Simulation summary

Calculations on the elementary step NCCN* → 2CN* on the Rh(111) surface with harmonic transition-state theory on RPBE//rev-vdW-DF2 yield a log10 of the rate constant of the forward reaction in s⁻¹ at 200 °C of 2.3, a log10 of the rate constant of the forward reaction in s⁻¹ at 300 °C of 4.1, a log10 of the rate constant of the forward reaction in s⁻¹ at 400 °C of 5.4 and a log10 k_b (s⁻¹ per site, unit coverages) at 300 °C of 0.5.

Calculations on the reaction Ru(CH3)F4* → RuF4* + CH3* on Ru(0001) with harmonic transition-state theory on r2SCAN+rVV10//rev-vdW-DF2 (remark: the same calculation in rev-vdW-DF2 missed its lab check on barriers; further bonds break past the saddle) yield a log10 of the rate constant of the forward reaction in s⁻¹ at 200 °C of 10.6, a log10 of the rate constant of the forward reaction in s⁻¹ at 300 °C of 10.9, a log10 of the rate constant of the forward reaction in s⁻¹ at 400 °C of 11.2 and a log10 k_b (s⁻¹ per site, unit coverages) at 300 °C of 5.8.

Calculations on the reaction Ti(CH3)2Cp2* + H* → Ti(CH3)Cp2* + CH4* on Si-terminated C54-TiSi2(111) with harmonic transition-state theory on optB88-vdW//rev-vdW-DF2 (remark: the same calculation in rev-vdW-DF2 missed its lab check on barriers) yield a log10 k_fwd (s⁻¹ per site, unit coverages) at 200 °C of 1.7, a log10 k_fwd (s⁻¹ per site, unit coverages) at 300 °C of 3.6, a log10 k_fwd (s⁻¹ per site, unit coverages) at 400 °C of 5.0 and a log10 k_b (s⁻¹ per site, unit coverages) at 300 °C of -6.6.

Calculations on the surface dissociation step Hf(NH3)* + * → Hf(NH2)* + H* on Hf/N-terminated HfN(100) with harmonic transition-state theory on r2SCAN+rVV10//rev-vdW-DF2 (remark: the same calculation in rev-vdW-DF2 missed its lab check on barriers; the program warned about an electronic state; the barrier may be too low, as DFT didn't follow the whole path) yield a log10 of the rate constant of the forward reaction in s⁻¹ at 200 °C of 10.3, a log10 of the rate constant of the forward reaction in s⁻¹ at 300 °C of 10.6, a log10 of the rate constant of the forward reaction in s⁻¹ at 400 °C of 10.9 and a log10 k_b (s⁻¹ per site, unit coverages) at 300 °C of -3.9.

With harmonic transition-state theory on optB88-vdW//rev-vdW-DF2, we obtain for cyclo[CCCHCHCHCH](ads) + O(ads) → cyclo[CCCCHCHCH](ads) + OH(ads) on Mo(321) (remark: the same calculation in rev-vdW-DF2 missed its lab check on barriers; the barrier may be too low, as DFT didn't follow the whole path) a log10 k_fwd (s⁻¹ per site, unit coverages) at 200 °C of -4.6, a log10 k_fwd (s⁻¹ per site, unit coverages) at 300 °C of -1.6, a log10 k_fwd (s⁻¹ per site, unit coverages) at 400 °C of 0.5 and a log10 k_b (s⁻¹ per site, unit coverages) at 300 °C of 4.6.

Calculations on the decomposition of SiF4* into SiF3* and F* over the Mo/Si-terminated (110) facet of MoSi2 in its tetragonal phase with harmonic transition-state theory on rev-vdW-DF2 (remark: this method missed its lab check on barriers; DFT didn't follow the whole path) yield a log10 of the rate constant of the forward reaction in s⁻¹ at 200 °C of 7.5, a log10 of the rate constant of the forward reaction in s⁻¹ at 300 °C of 8.3, a log10 of the rate constant of the forward reaction in s⁻¹ at 400 °C of 8.9, a log10 k_b (s⁻¹ per site, unit coverages) at 300 °C of 3.8 and a log10 of the probability of reaction per surface impingement from the gas at 300 °C of -4.5.

With harmonic transition-state theory on optB88-vdW//rev-vdW-DF2, we obtain for the reaction TaNBr2* → TaBr2* + N* on N-terminated ε-TaN(10-11) (remark: the same calculation in rev-vdW-DF2 missed its lab check on barriers; the saddle has no imaginary mode on a rigid slab) a log10 of the rate constant of the forward reaction in s⁻¹ at 200 °C of -3.9, a log10 of the rate constant of the forward reaction in s⁻¹ at 300 °C of -0.9, a log10 of the rate constant of the forward reaction in s⁻¹ at 400 °C of 1.2 and a log10 k_b (s⁻¹ per site, unit coverages) at 300 °C of 9.4.

Calculations on the surface dissociation step CH2CHCH2* + * → CH2CHCH* + H* on Al/Rh-terminated RhAl(110) with harmonic transition-state theory on optB88-vdW//rev-vdW-DF2 (remark: the same calculation in rev-vdW-DF2 missed its lab check on barriers) yield a log10 of the rate constant of the forward reaction in s⁻¹ at 200 °C of 2.3, a log10 of the rate constant of the forward reaction in s⁻¹ at 300 °C of 4.1, a log10 of the rate constant of the forward reaction in s⁻¹ at 400 °C of 5.4 and a log10 k_b (s⁻¹ per site, unit coverages) at 300 °C of 8.3.

With harmonic transition-state theory on RPBE//rev-vdW-DF2, we obtain for the formation of SiH3SiH2* and HF* from Si2H6* and F* on the Si-terminated (011) facet of PtSi (unit cell with b < a < c) (remark: only an estimate, as no saddle converged) a log10 k_fwd (s⁻¹ per site, unit coverages) at 200 °C of -1.0, a log10 k_fwd (s⁻¹ per site, unit coverages) at 300 °C of 1.3, a log10 k_fwd (s⁻¹ per site, unit coverages) at 400 °C of 2.9 and a log10 k_b (s⁻¹ per site, unit coverages) at 300 °C of 8.2.

With harmonic transition-state theory on optB88-vdW//rev-vdW-DF2, we obtain for the Cu(111)-mediated dissociation SiH2N(C(CH3)(NCH(CH3)2))(CH(CH3)2)_ad → SiHN(C(CH3)(NCH(CH3)2))(CH(CH3)2)_ad + H_ad (remark: the same calculation in rev-vdW-DF2 missed its lab check on barriers) a log10 of the rate constant of the forward reaction in s⁻¹ at 200 °C of 7.5, a log10 of the rate constant of the forward reaction in s⁻¹ at 300 °C of 8.5, a log10 of the rate constant of the forward reaction in s⁻¹ at 400 °C of 9.2 and a log10 k_b (s⁻¹ per site, unit coverages) at 300 °C of 11.2.

With harmonic transition-state theory on rev-vdW-DF2, we obtain for the reaction CH2N* → HCN* + H* on Al-terminated RuAl(100) (remark: this method missed its lab check on barriers) a log10 of the rate constant of the forward reaction in s⁻¹ at 200 °C of -3.7, a log10 of the rate constant of the forward reaction in s⁻¹ at 300 °C of -0.8, a log10 of the rate constant of the forward reaction in s⁻¹ at 400 °C of 1.2 and a log10 k_b (s⁻¹ per site, unit coverages) at 300 °C of 1.8.

Calculations on the reaction TiCl4* + SiCl3* → TiCl3* + SiCl4* on Si-terminated TiSi(210) (axes b < c < a) with harmonic transition-state theory on rev-vdW-DF2 (remark: this method missed its lab check on barriers) yield a log10 k_fwd (s⁻¹ per site, unit coverages) at 200 °C of -9.2, a log10 k_fwd (s⁻¹ per site, unit coverages) at 300 °C of -5.4, a log10 k_fwd (s⁻¹ per site, unit coverages) at 400 °C of -2.8 and a log10 k_b (s⁻¹ per site, unit coverages) at 300 °C of 8.2.

With harmonic transition-state theory on r2SCAN+rVV10//rev-vdW-DF2, we obtain for the surface reaction Mo(NH2)(HF)F5(ads) → Mo(NH2)F5(ads) + HF(ads) on Mo/N-terminated β-Mo2N(001) (remark: the same calculation in rev-vdW-DF2 missed its lab check on barriers; may include the slab's own magnetism) a log10 of the rate constant of the forward reaction in s⁻¹ at 200 °C of 9.6, a log10 of the rate constant of the forward reaction in s⁻¹ at 300 °C of 10.2, a log10 of the rate constant of the forward reaction in s⁻¹ at 400 °C of 10.6 and a log10 k_b (s⁻¹ per site, unit coverages) at 300 °C of 9.0.

Calculations on loss of one H atom from adsorbed CH3C(C)CH2 to the surface, forming CH3C(C)CH* and H*, on Si-terminated TaSi2(10-12) with harmonic transition-state theory on optB88-vdW//rev-vdW-DF2 (remark: the same calculation in rev-vdW-DF2 missed its lab check on barriers; the surface itself rearranges) yield a log10 of the rate constant of the forward reaction in s⁻¹ at 200 °C of 6.6, a log10 of the rate constant of the forward reaction in s⁻¹ at 300 °C of 7.7 and a log10 of the rate constant of the forward reaction in s⁻¹ at 400 °C of 8.5.

With harmonic transition-state theory on r2SCAN+rVV10//rev-vdW-DF2, we obtain for the reaction AlH2* + CuI* → AlH2I* + Cu* on Al-terminated θ-CuAl2(001) (remark: the same calculation in rev-vdW-DF2 missed its lab check on barriers; the surface itself rearranges) a log10 k_fwd (s⁻¹ per site, unit coverages) at 200 °C of 7.5, a log10 k_fwd (s⁻¹ per site, unit coverages) at 300 °C of 8.3, a log10 k_fwd (s⁻¹ per site, unit coverages) at 400 °C of 8.9 and a log10 k_b (s⁻¹ per site, unit coverages) at 300 °C of 9.9.

With harmonic transition-state theory on optB88-vdW//rev-vdW-DF2, we obtain for the reaction Co(iPr-amd)2* → Co(CH3CH(CH2)NC(CH3)NCH(CH3)CH3)(iPr-amd)* + H* on Co/Si-terminated CoSi(100) (iPr-amd: N,N'-diisopropylacetamidinate) (remark: the same calculation in rev-vdW-DF2 missed its lab check on barriers; close to its periodic image, so may depend on the cell's size; the barrier may be too low, as DFT didn't follow the whole path) a log10 of the rate constant of the forward reaction in s⁻¹ at 200 °C of 6.7, a log10 of the rate constant of the forward reaction in s⁻¹ at 300 °C of 7.6 and a log10 of the rate constant of the forward reaction in s⁻¹ at 400 °C of 8.3.